Calculated properties

With RPBE, we obtain for Ag at the Σ7 (321) symmetric tilt boundary with a [-111] tilt axis in fcc iridium (1.21 solute atoms per nm²) (remark: the same calculation in r2SCAN missed its lab check) an impurity segregation energy at its preferred segregation site, relative to its preferred site in bulk iridium (negative if bound) of -0.40 eV.
With GGA-PBEsol, we obtain for O diffusion along the coincidence interface between Ir (111) and the (0001) face of β-Si$_{3}$N$_{4}$ (matched at 25:3 surface cells, rotated by 30°, Si3N4 strained by 3.2% and 3.2%) (remark: the same calculation in r2SCAN missed its lab check; an idealized interface; metastable, as the host can rebuild around the defect; some host atoms leave their sites in the lowest form) a segregation energy relative to the most stable site in bulk Ir (negative = favourable) of -3.86 eV.
With r²SCAN, we obtain for P diffusion along the coincidence interface of Ir(111) with Si-terminated 3C-SiC(111) (matched at 4:3 surface cells, rotated by 30°, SiC strained by 1.9% and 1.9%) (remark: this method missed its lab check; an idealized interface) a segregation energy relative to the most stable site in bulk Ir (negative = favourable) of -1.48 eV.